DFT results

NiTe2O5 [Pnma]
functional: r2SCAN+U
E_f: -1.20 eV per atom

ordered CaTe0.5Se0.5 [R-3m]
functional: r2SCAN+rVV10
E_f: -2.11 eV per atom

CrTi3Sn2(PO4)6 [R3]
functional: r2SCAN+U
E_f: -2.60 eV per atom

C7H8AgN5O3 [P-1]
functional: r2SCAN+rVV10
E_f: -0.11 eV per atom

SrZnVF6 [P312]
functional: r2SCAN+U
E_f: -3.26 eV per atom

SrPtBr4 [I-4m2]
functional: r2SCAN+rVV10
E_f: -1.27 eV per atom

Mo2NiRh [Pmmn]
functional: DFT (r2SCAN)
E_f: -0.09 eV per atom

Y2Ga3Si [Pmm2]
functional: DFT (r2SCAN)
E_f: -0.76 eV per atom